Simulation summary

gas-phase ion-pair formation e⁻ + SnCl3(NEt2) → SnCl2(NEt2)⁺ (as loosely held pieces) + Cl⁻ + e⁻
functional: PBE0-D3(BJ)//ωB97X-D3(BJ)
remark: not checked against measurements
thermochemical threshold energy at 0 K: 5.83 eV

the gas-phase dissociative electron attachment e⁻ + SbCl2(NCO) → SbCl2 + NCO⁻
functional: r2SCAN-D4//ωB97X-D3(BJ)
remark: not checked against measurements
thermochemical threshold energy at 0 K: -0.10 eV

HfCl₂ + F⁻ channel of DEA to gaseous HfFCl₂
functional: CCSD(T)//ωB97X-D3(BJ)
remark: not checked against measurements; spin-contaminated
thermochemical threshold energy at 0 K: 3.39 eV

ZrF₃⁺ + NH₂⁻ channel in the electron-impact ion-pair dissociation of gas-phase ZrF₃(NH₂)
functional: CCSD(T)//ωB97X-D3(BJ)
remark: not checked against measurements
thermochemical threshold energy at 0 K: 11.59 eV

gas-phase electron-impact dissociative ionization IrCl(CO) + e⁻ → CO⁺ + IrCl + 2e⁻
functional: B2GP-PLYP-D3(BJ)//ωB97X-D3(BJ)
remark: not checked against measurements
thermochemical threshold energy at 0 K: 16.75 eV

electron-induced ion-pair dissociation of gaseous RuBr(CO)₃ into CO⁺ and RuBr(CO)₂⁻
functional: B2GP-PLYP-D3(BJ)//ωB97X-D3(BJ)
remark: not checked against measurements
thermochemical threshold energy at 0 K: 12.17 eV

gas-phase dissociative electron attachment e⁻ + Ga(allyl)Me2 → GaMe2 + allyl⁻
functional: B2GP-PLYP-D3(BJ)//ωB97X-D3(BJ)
remark: not checked against measurements
thermochemical threshold energy at 0 K: 2.12 eV

OH + F⁻ channel of DEA to gaseous HOF
functional: PBE0-D3(BJ)//ωB97X-D3(BJ)
remark: not checked against measurements
thermochemical threshold energy at 0 K: -1.28 eV

Si(OH)₃⁻ + OH channel of dissociative attachment to Si(OH)₄ in the gas phase
functional: B2GP-PLYP-D3(BJ)//ωB97X-D3(BJ)
remark: not checked against measurements
thermochemical threshold energy at 0 K: 4.57 eV

gas-phase ion-pair formation e⁻ + Nb(NtBu)F → NbF⁻ + NtBu⁺ (rearranged) + e⁻
functional: ωB97M-V//ωB97X-D3(BJ)
remark: not checked against measurements; a ground state's spin is unsure
thermochemical threshold energy at 0 K: 10.30 eV

the gas-phase dissociative electron attachment e⁻ + Ti(NH2)2(NMe2)2 → Ti(NH2)2(NMe2) + NMe2⁻
functional: ωB97M-V//ωB97X-D3(BJ)
remark: not checked against measurements
thermochemical threshold energy at 0 K: 2.63 eV

ionizing electron–Cu(CO) collision yielding CO⁺ + Cu + 2e in the gas phase
functional: B2GP-PLYP-D3(BJ)//ωB97X-D3(BJ)
remark: not checked against measurements
thermochemical threshold energy at 0 K: 14.48 eV

gas-phase ion-pair formation e⁻ + SiCpCl3 → SiCpCl2⁺ + Cl⁻ + e⁻
functional: r2SCAN-D4//ωB97X-D3(BJ)
remark: not checked against measurements
thermochemical threshold energy at 0 K: 7.51 eV

the gas-phase dissociative electron attachment e⁻ + AlCl2(OH2) → AlCl(OH2) + Cl⁻
functional: PBE0-D3(BJ)//ωB97X-D3(BJ)
remark: not checked against measurements
thermochemical threshold energy at 0 K: 0.08 eV

the gas-phase dissociative electron attachment e⁻ + RuH(PF3)3 → RuH(PF3)2 + PF3⁻
functional: r2SCAN-D4//ωB97X-D3(BJ)
remark: not checked against measurements
thermochemical threshold energy at 0 K: 1.96 eV

gas-phase DEA reaction CF₃CHO + e⁻ → CF₂CHO⁻ + F, parent molecule: trifluoroacetaldehyde
functional: CCSD(T)//ωB97X-D3(BJ)
remark: not checked against measurements
thermochemical threshold energy at 0 K: 3.16 eV